formula; space group; functional; computed electronic band gap [eV]
Hf₂Zr₂MoWIr₂; No. 115; r2SCAN+SOC; 0.00